Simulation summary

With PBE, we obtain for monoclinic ZrTa2C3 (space group P2/m, No. 10) a density of states within about 0.4 eV of the Fermi energy of 0.292 states/eV per atom.